With DFT (PBE), we obtain for a (110)-oriented surface of orthorhombic ordered Ge0.5Si0.5O2 (space group C2221) (15.0 Å thick film) an EA of 4.39 eV.